Calculated properties

compound	method	remark	theoretical band-gap energy [eV]	experiment
beta-AuSe	HISS+SOC	doubtful	0.45	band gap 0.7 eV (β, bulk)